{"formula": "BaSrMgWO₆", "sg": "F4̄3m", "xc": "PET-MAD-S 1.6 (machine-learned potential)", "remark": "doubtful: the cell and its end members may not have kept one structure", "alloy formation enthalpy from the Fm3̄m parent compounds Ba₂MgWO₆ and Sr₂MgWO₆ [meV/atom]": 7.238}